The (11-20) surface of RuPt (P-6m2) (4.1 Å film) was studied in PBEsol+DMFT, where its calculated band-gap energy equals 0.00 eV.

Within DFT-r2SCAN, BiInN2Sc4 (P-6m2) is found to have a V/N of 17.4 Å³ per atom.

The (110) surface of CsNaMgO2 (C2/c) (10.0 Å film) was studied in SCAN+rVV10, where its E_vac − E_VBM equals 2.45 eV.

Within DFT-r2SCAN, the ordered Sn0.5Ge0.5(10-10) surface (P63mc) (film thickness: 7.5 Å, termination: H) is found to have an E_vac − E_VBM of 4.70 eV.